First-principles data

crystal; system; method; remark; H passivation (binding) energy vs. interstitial H at 6.6 Å depth in Si0.75Ge0.25, EF − E_VBM = 0 in Si0.75Ge0.25, positive if bound [eV]
Si vacancy with added H near the interface of HfO2/SiO2 on Si0.75Ge0.25(001) strained to Si; 3.1 Å into the Si0.75Ge0.25 from interface 1, the upper (001) face of Si0.75Ge0.25 against SiO2; r2SCAN meta-GGA; "one site in one model; not checked against measurements"; 2.15